crystal & symmetry & system & functional & remark & result \\
\hline
AgCu$_{2}$I$_{4}$ (silver copper iodide) & P$\bar{4}$2m, No. 111 & Cd$_{\mathrm{Cu}}$ defect, 1 in 8 & HSE06 & - & electronic DOS in a window of about ±0.4 eV centered on the Fermi energy 0.559 states/eV per atom \\
Ta$_{2}$Co$_{2}$AlSb (tantalum cobalt aluminum antimonide) & I$\bar{4}$2d, No. 122 & - & optPBE-vdW & doubtful & CBM effective mass 1.18 mₑ \\